DFT results

At the HSE level, inverse spinel copper(II) gallate in Imma, no. 74 (remark: the magnetic order is undecided) shows a total magnetic moment per atom of 0.00 Bohr magnetons per atom.